First-principles data

With DFT-r2SCAN, we obtain for WSn2 (Fddd) (on the lattice of CrSn2) a density of states N(E) averaged over approximately E_F ± 0.4 eV of 0.373 states/eV per atom. Calculations on Sc4CSeS2 (Cmmm) with DFT-PBEsol yield a cell volume per atom of 16.5 Å3/atom. Calculations on alpha-PbO2 (Pbcn) (-1.6% uniaxial strain along [001]) with optPBE-vdW yield a strain-induced change in total energy of 1.406 meV atom⁻¹ and a σ (uniaxial, tension positive) of -1.774 GPa. Calculations on Hf3TaSiGe (Aem2) with optB86b-vdW (remark: doubtful: it includes the strain energy of another functional's geometry) yield a total energy with respect to the C2-ordered phase of -2.519 meV atom⁻¹.